Calculated properties

monoclinic zirconium(IV) oxide in P2$_1$/c, monoclinic, C substituting for O, charge +3, spin 1/2, on the O site with 3 Zr at a mean 2.09 Å, about C1 symmetry, nucleus: Zr with 7 O at 2.09 to 2.23 Å, 2.92 Å from the atom with the most spin; PBEsol on HSE06 geometries (remark: the isotropic part lacks core polarization); axial ⁹¹Zr hyperfine coupling b (A∥ = a + 2b) -2.07 MHz